First-principles data

1. Y-doped tetragonal (P42/nmc) ZrO2 with Y on 6.25% of cation sites and compensating vacancies on 1.56% of O sites, in-plane cell vectors of the polar phase's (001) plane scaled by +1% biaxial strain, own orientation of lowest energy, one special quasi-random Zr30Y2O63 cell: r2SCAN+rVV10 (remark: not checked against measurements) mean optical dielectric constant 4.97
2. tetragonal HfO2 (P42/nmc) whose O sites are 3.12% vacant, uncompensated, relaxed lattice, Hf32O62 simulation cell: r2SCAN (remark: not checked against measurements) mean optical dielectric constant 5.07
3. germanium-doped ZrO2, monoclinic P21/c polymorph, 12.5% cation-site doping, zero stress, one Zr28Ge4O64 special quasirandom structure (SQS): LDA (remark: not checked against measurements; the monoclinic phase is strongly distorted) mean optical dielectric constant 5.20
4. P21/c HfO2 co-doped with 6.25% La and 6.25% Al on the cation sublattice, charge-compensated by vacancies on 3.12% of O sites, zero stress, one Hf28La2Al2O62 special quasirandom structure (SQS): PBEsol (remark: not checked against measurements) mean optical dielectric constant 4.83
5. silicon-doped Hf0.5Zr0.5O2, monoclinic P21/c polymorph, 9.38% cation-site doping, zero stress, one Zr15Hf14Si3O64 special quasirandom structure (SQS): r2SCAN+rVV10 (remark: not checked against measurements; the monoclinic phase is strongly distorted) mean optical dielectric constant 4.60
6. 6.25 cat.% La + 6.25 cat.% Gd co-doped tetragonal HfO2 (P42/nmc) with compensating O vacancies on 3.12% of O sites, zero stress, one Hf28La2Gd2O62 special quasirandom structure (SQS): PBEsol (remark: not checked against measurements; the tetragonal cell is distorted, and is tetragonal only on average) mean optical dielectric constant 5.08
7. monoclinic (P21/c) ZrO2 with Al on 12.5% of the cation sites, Ge on 6.25% of the cation sites and compensating vacancies on 3.12% of the O sites, stress-free, one quasi-random Zr26Al4Ge2O62 cell: LDA (remark: not checked against measurements) mean optical dielectric constant 4.98
8. 12.5 cat.% Al + 6.25 cat.% Ti co-doped tetragonal ZrO2 (P42/nmc) with compensating O vacancies on 3.12% of O sites, zero stress, one Zr26Al4Ti2O62 special quasirandom structure (SQS): PBEsol (remark: not checked against measurements; the tetragonal cell is distorted, and is tetragonal only on average) mean optical dielectric constant 5.26
9. tetragonal (P42/nmc) Hf0.5Zr0.5O2, clamped to the polar phase's (101) plane at +1% biaxial strain, in its own lowest orientation, one quasi-random Hf16Zr16O64 cell: LDA (remark: not checked against measurements) mean optical dielectric constant 5.39
10. polar orthorhombic (Pca21) Hf0.5Zr0.5O2 with Y on 6.25% of the cation sites, Ti on 3.12% of the cation sites and compensating vacancies on 1.56% of the O sites, stress-free, one quasi-random Zr15Hf14Y2TiO63 cell: LDA (remark: not checked against measurements) mean optical dielectric constant 5.30
11. Pb-doped monoclinic Hf0.5Zr0.5O2 (P21/c) with Pb on 6.25% of cation sites and charge-compensating vacancies on 3.12% of O sites, zero stress, one Hf15Zr15Pb2O62 special quasirandom structure (SQS): LDA (remark: not checked against measurements) mean optical dielectric constant 5.34
12. P21/c Hf0.5Zr0.5O2 co-doped with 6.25% Al and 6.25% Gd on the cation sublattice, charge-compensated by vacancies on 3.12% of O sites, zero stress, one Hf14Zr14Al2Gd2O62 special quasirandom structure (SQS): LDA (remark: not checked against measurements; a more distorted form of the stress-free monoclinic phase is lower) mean optical dielectric constant 4.95
13. Dy-doped tetragonal (P42/nmc) ZrO2 with Dy on 6.25% of cation sites and compensating vacancies on 1.56% of O sites, zero stress, one Zr30Dy2O63 special quasirandom structure (SQS): LDA (remark: not checked against measurements) mean optical dielectric constant 5.53
14. tetragonal (P42/nmc) Hf0.5Zr0.5O2 with Al on 12.5% of the cation sites and F on 6.25% of the anion sites, stress-free, one quasi-random Hf14Zr14Al4O60F4 cell: HSE06 (remark: not checked against measurements; the tetragonal cell is distorted, and is tetragonal only on average) mean optical dielectric constant 4.26
15. cation-anion co-doped m-ZrO2 (P21/c), Nb on 6.25% of cation sites, N on 3.12% of anion sites, zero stress, one Zr30Nb2O62N2 special quasirandom structure (SQS): r2SCAN+rVV10 (remark: not checked against measurements) mean optical dielectric constant 5.10
16. cation-anion co-doped m-ZrO2 (P21/c), Sc on 6.25% of cation sites, F on 3.12% of anion sites, zero stress, one Zr30Sc2O62F2 special quasirandom structure (SQS): r2SCAN+rVV10 (remark: not checked against measurements) mean optical dielectric constant 4.80